Computed values

Task: estimate the r²SCAN result for a near-interface V_Si at SiO2/relaxed Si0.25Ge0.75(001) (1.0 Å into the Si0.25Ge0.75 from interface 1, at a site bonded to 1 Ge + 1 O + 2 Si) (remark: one site in one model; includes a wider rearrangement of the stack; not converged with the cell's size; the same calculation in HSE06 missed its lab check).
Answer: E(-1/-2) − E_V, with E_V of Si0.25Ge0.75 0.42 eV